DFT results

compound, symmetry, method, theoretical band gap Eg [eV]
Rb₂CaSnF₆, "R-3, No. 148", TASK, 5.76
Y₂CI₂, "R-3m, No. 166", hybrid DFT (HSE06), 1.19